Calculated properties

Task: estimate the rev-vdW-DF2//r2SCAN+rVV10 result for the reaction Mo(PhEt)2 → Mo(PhEt)* + PhEt* (Mo(PhEt)2 = bis(ethylbenzene)molybdenum) at a full inhibitor layer of ethanol (bound by EtOH → C2H5O* + ½ H2; 6.7 per nm²) on bare TiN(100) (1.78 nm² cell) (remark: not checked against measurements; a structure isn't fully relaxed; a surface atom is drawn up, over an unknown barrier; from a constrained structure, not a true saddle; its electronic state is in doubt).
Answer: barrier height measured from the adsorbed state 8.61 eV

Q: What does RPBE on rescaled rev-vdW-DF2 geometries give for the Cu_Al defect 4.7 Å below the Al(111) surface (remark: the same calculation in rev-vdW-DF2 missed its lab check on pure metals)?
A: The E_f(Cu_Al) with respect to solid Cu and Al is -0.11 eV.

Task: estimate the PBEsol ΔSCF on r2SCAN+rVV10 geometries result for an Al atom (in C2H6Al; bonded to 2 C, and to Cl of the surface) of reacted AlMe3 (split into C2H6AlCl (with Cl from the slab, with no bond to the surface) and CH3 (on Si)) on Si(100)-(2×1) with the dangling bond of every dimer atom saturated by one Cl (at a coverage of 0.85/nm²) (remark: not checked against measurements; other products may be lower).
Answer: Al 2p3/2 core-level shift vs. Al bonded to 3 C in gas-phase Al(CH3)3 -0.14 eV

Task: estimate the r2SCAN+rVV10//rev-vdW-DF2 result for the reaction Al(CH3O)I2* → AlI2* + CH3O* on Al-terminated Al3Ta(110) (remark: this method puts whole depositions too far uphill).
Answer: reaction energy with each species adsorbed separately 0.80 eV

Task: estimate the rev-vdW-DF2 result for gaseous TaF5, the monomer of Ta4F20 (from the crystal with space group C2/m, 1 formula unit per primitive cell).
Answer: dipole moment μ 0.00 D and lowest harmonic vibrational wavenumber 102 cm-1

Q: What does r2SCAN + Landauer transport give for C at the Σ9 (111)/(-1-15)[1-10] asymmetric tilt grain boundary in fcc Cu (interstitial, 1.0 solute atoms/nm²) (remark: this method missed its lab check on pure metals' clean boundaries; a lower structure may exist; may not be converged)?
A: The Δγ_GB (specific resistance change from the clean GB) is 0.095 fΩ m², the resistance-area product is 0.237 fΩ m², the electron reflection coefficient R (mean), (111) side incidence is 20.6 %, the electron reflection coefficient R (mean), (-1-15) side incidence is 21.5 % and the conductance per area from the Landauer formula is 0.8864 ×10¹⁵ S/m².

Task: estimate the r2SCAN+rVV10 result for pseudomorphic Ir on 1L-WSe2 (θ = 1 ML).
Answer: WF 4.62 eV, min. distance, first deposited layer to substrate selenium atoms 2.29 Å, Bader charge q per atom, first atomic layer -0.08 e, abs(m_s) per atom in the topmost layer, Hirshfeld partitioning 0.81 μB and surface-layer d-band centre with respect to the Fermi level -1.15 eV

Task: estimate the r2SCAN result for a Zn atom (bonded to 5 O at 1.96 to 2.18 Å) in amorphous phase of In-Ga-Zn-O with 1:1:4 cation stoichiometry (undefected host, quenched structure no. 4) (remark: such values missed their lab check; a learned potential made the glass).
Answer: QCC C_Q for Zn-67 -18.3 MHz and EFG asymmetry parameter η 0.45

Q: What does transition-state theory on HSE06-D3(BJ)//r2SCAN+rVV10 give for the reaction OH* + aniline → NHPh* + H2O on amorphous InGaZnO4 with 6.9 OH/nm² (cell footprint 1.16 nm², gas pressure set to 10 Pa) (remark: r2SCAN+rVV10 missed its lab check on sticking probabilities; one patch of a glass that a learned potential made; other bonds change too; the slab has a lower form)?
A: The lg(r_net / s⁻¹) per site, competing pathways excluded, T = 150 °C is 1.6, the lg(r_net / s⁻¹) per site, competing pathways excluded, T = 250 °C is 1.8, the lg(r_net / s⁻¹) per site, competing pathways excluded, T = 350 °C is 1.8 and the lg(r_net / s⁻¹) per site, competing pathways excluded, T = 450 °C is 1.8.

Task: estimate the PBEsol on r2SCAN geometries result for Sn solute atom at an N lattice site near the I1 SF on (0001) of AlN (P63mc) (net charge -1 e) (remark: not checked against measurements).
Answer: dopant segregation energy at the site closest to the fault plane, taken from the side of the polar fault with the lower dopant energy, negative values meaning segregation is favored -0.254 eV

Q: What does rev-vdW-DF2 give for SiFI3 adsorbed on Si-terminated MnP-type RhSi(011) (axes b < a < c) (remark: this method missed its lab check; some starts fell apart, so it may be short-lived)?
A: The adsorption energy E_ads (negative = bound) is -0.88 eV and the E_f (vs. HF(g), SiH4(g), HI(g), H2(g)) is -4.05 eV.

Q: What does LDA on r2SCAN+rVV10 geometries give for a nonpolar o-phase (Pbcn) ZrO2 (100) film with 6 layers of metal ions and vacuum on both sides (indexed with a = 5.0 Å, b = 5.6 Å, c = 5.2 Å, clean slab biaxially strained by +3%) (remark: not checked against measurements; the Pbcn crystal isn't quite a minimum)?
A: The γ_surf (mean of both faces, relative to the equally strained crystal) is 1.8 J/m², the excess energy over the strain-free bulk monoclinic polymorph (P21/c) is 814.3 meV per cation and the size of the vacuum-level shift from one face to the other is 0.00 eV.

Q: What does optB88-vdW//rev-vdW-DF2 give for SiHF3* on Si-terminated t-WSi2(112) (remark: the same calculation in rev-vdW-DF2 missed its lab check on binding energies)?
A: The harmonic free energy of adsorption at 10 Pa and 200 °C is 0.81 eV, the harmonic free energy of adsorption at 10 Pa and 300 °C is 1.02 eV and the harmonic free energy of adsorption at 10 Pa and 400 °C is 1.23 eV.

Q: What does r2SCAN+rVV10//rev-vdW-DF2 give for Hacac on Mo(321) (Hacac: acetylacetone (enol)) (remark: the same calculation in rev-vdW-DF2 missed its lab check)?
A: The adsorption energy E_ads (negative = bound) is -3.33 eV and the formation energy (gas-phase references: CH4, H2O, H2) is 2.70 eV.

Q: What does harmonic transition-state theory on r2SCAN+rVV10//rev-vdW-DF2 give for the reaction between adsorbed Si2H6 and one chlorine adatom yielding surface-bound SiH3SiH2 and HCl on the Si-terminated (011) face of PtSi (axes chosen so that b < a < c) (remark: the same calculation in rev-vdW-DF2 missed its lab check on barriers; only an estimate, as no saddle converged)?
A: The log10 of the forward rate constant in s⁻¹ at 200 °C, per site at unit coverages is 5.3, the log10 of the forward rate constant in s⁻¹ at 300 °C, per site at unit coverages is 6.5, the log10 of the forward rate constant in s⁻¹ at 400 °C, per site at unit coverages is 7.3 and the log10(k_rev/s⁻¹) at 300 °C, per site at unit coverages is 11.3.

Task: estimate the PBEsol + Landauer transport result for Cl substituting for Al at the (112)[1-10] symmetric tilt grain boundary in θ-CuAl2 (1.21 solute atoms per nm²) (remark: the same calculation in r2SCAN missed its lab check on pure metals' clean boundaries; may include another fault beside the boundary; a lower structure may exist; may not be converged).
Answer: Δγ_GB (specific resistance change from the clean GB) 0.204 fΩ m², resistance-area product 0.720 fΩ m², mean electron reflectance 42.5 % and conductance per area from the Landauer formula 0.5905 ×10¹⁵ S/m²

Task: estimate the harmonic transition-state theory on rev-vdW-DF2 result for cyclo[CH2CH2CH2CH2CH]* + * → cyclo[CH2CH2CH2CHCH]* + H* over Ru(10-15) (remark: this method missed its lab check on barriers).
Answer: log10(k_f/s⁻¹) at 200 °C 13.0, log10(k_f/s⁻¹) at 300 °C 13.0, log10(k_f/s⁻¹) at 400 °C 13.0 and log10(k_rev/s⁻¹) at 300 °C, per site at unit coverages 7.4

Task: estimate the HSE06//r2SCAN+rVV10 result for hydroxylated rutile SnO2(110), with 4.7 terminal OH and 4.7 bridging OH per nm², after adsorbing 4.7 HF per nm² (1.29 nm² supercell) (remark: sensitive to the slab's thickness).
Answer: shift of the vacuum level from the unmodified surface, relative to the potential deep in the slab -0.10 eV

Task: estimate the HSE06 ΔSCF on r2SCAN geometries result for Y-site Sn (Sn_Y) in bixbyite Y2O3 (charge -1, on the Y site with 6 O at 2.28 Å, atom: Y with 6 O at 2.17 to 2.39 Å, 3.6 Å from the defect) (remark: such values missed their lab check, which had only other elements).
Answer: Y 3d BE shift referenced to the same crystallographic site in the pristine host -0.48 eV and Y 3d core-level binding energy shift relative to the average over Y sites in the perfect crystal -0.51 eV

Task: estimate the ωB97X-D3(BJ) result for the precursor complex for gas-phase conversion of HfCl4 and HOSiH2OSiH2OH into Hf(OSiH2OSiH2OH)Cl3 and HCl (singlet; second reactant: a molecular model of a pair of neighbouring silanols; surface modeled: silica).
Answer: H-Cl internuclear distance for the bond formed in going from reactants to products 2.56 Å and H–Cl Mayer BO (bond made in the reaction) 0.03

Task: estimate the HSE06 result for Cu on Ga's site in beta-Ga2O3 (C2/m) (on the Ga site with 6 O neighbours at a mean 2.00 Å, net spin 2 μB at charge 0 and 1 μB at charge -1) (remark: such barriers missed their lab check, and real ones can be far lower).
Answer: ΔE_b for e⁻ capture (Marcus), initial charge state 0 0.35 eV

Q: What does r2SCAN give for C on O's site in a stack of monoclinic HfO2(010) between TiN(001) electrodes with 3.7 more O per nm² (2.2 Å from the electrode's outer plane at interface 1, at a site bonded to 2 Hf + 1 Ti, 9.4×10¹³ per cm²) (remark: one site in one model; only its sign was checked against measurements)?
A: The change in electron barrier height, ΔΦ_B,n (positive = higher EWF) is 0.23 eV.

Q: What does r2SCAN+rVV10 give for wurtzite Al0.67Sc0.33N with Mg on 8.33% of the cation sites and O on 8.33% of the anion sites (stress-free, one quasi-random Al28Sc16Mg4N44O4 cell)?
A: The effective CN of N is 3.8, the d_mean(N), bond length is 1.951 Å, the effective CN of O is 3.8 and the d_mean(O), bond length is 2.012 Å.

Task: estimate the transition-state theory on RPBE//r2SCAN+rVV10 result for the etch step *WOF + *F → WOF2(g) (the W is an adatom, and takes F from the terrace) on W(110) with 3.5 F per nm² on its terrace (1.13 nm² cell) (remark: not checked against measurements; the products lie above the transition state).
Answer: log10 k for crossing the barrier at 25 °C (k in s⁻¹) 4.3, log10 k for crossing the barrier at 250 °C (k in s⁻¹) 8.0 and log10 k for crossing the barrier at 600 °C (k in s⁻¹) 9.9

Task: estimate the harmonic transition-state theory on RPBE//rev-vdW-DF2 result for SiF3N(CH3)2* → SiF2N(CH3)2* + F* on Co/Si-terminated CoSi(100) (remark: the reactant is unbound in this method, so this means little).
Answer: log10(k_f/s⁻¹) at 200 °C 2.6, log10(k_f/s⁻¹) at 300 °C 4.2 and log10(k_f/s⁻¹) at 400 °C 5.3

Task: estimate the r2SCAN+rVV10//rev-vdW-DF2 result for AlCl* + H* → Al* + HCl* on the Ir(111) surface (remark: the same calculation in rev-vdW-DF2 missed its lab check; no saddle was found on the path).
Answer: barrier along the proposed path, relative to the separately adsorbed reactants 2.44 eV

Q: What does r2SCAN with semicore states give for an O atom (bonded to 2 In and 2 Ga at 1.96 to 2.32 Å) in amorphous In-Ga oxide (In:Ga = 1:5) (defect-free, quenched sample 1) (remark: such values missed their lab check; a learned potential made the glass)?
A: The ¹⁷O quadrupole coupling constant (C_Q) is 1.29 MHz.

Task: estimate the r2SCAN+rVV10 result for wurtzite-type ZnO (film orientation (0001), biaxial strain -1%, domain state: single) (remark: not checked against measurements).
Answer: elastic constant C11 213 GPa, elastic constant C12 138 GPa, elastic constant C13 123 GPa, elastic constant C33 244 GPa and elastic constant C44 34 GPa

Q: What does ωB97M-V//ωB97X-D3(BJ) give for the gas-phase dissociation In(OAc) → In + OAc (remark: not checked against measurements)?
A: The ΔE_diss(0 K) is 4.42 eV.

Q: What does ωB97M-V//r2SCAN+rVV10 give for the TiCl4 + clean bixbyite In2O3(111) system (undissociated, 0.56 molecules/nm²) (remark: not checked against measurements; partly dissociated, with a bond stretched by over 18%; at best metastable, as a reacted form is lower in r2SCAN+rVV10; a bond of the surface opens)?
A: The adsorption energy (negative if bound) is -2.69 eV.

Q: What does HSE06 give for polar orthorhombic (Pca21) Hf0.5Zr0.5O2 with La on 6.25% of the cation sites, Ce on 3.12% of the cation sites and compensating vacancies on 1.56% of the O sites (stress-free, one quasi-random Zr15Hf14La2CeO63 cell) (remark: not checked against measurements)?
A: The unit-cell edge length a is 5.292 Å, the b-axis lattice parameter is 5.086 Å and the c is 5.138 Å.

Task: estimate the r2SCAN result for interstitial H near the a-ZrO2/a-Al2O3 interface (site in a-Al2O3 at 2.2 Å from interface no. 1, bound to 1 O in the +1 state and to 1 Al in the -1 state) (remark: one site in one model; the same calculation in HSE06 missed its lab check).
Answer: thermodynamic transition level ε(+1/-1) relative to the valence band maximum of amorphous ZrO2 3.33 eV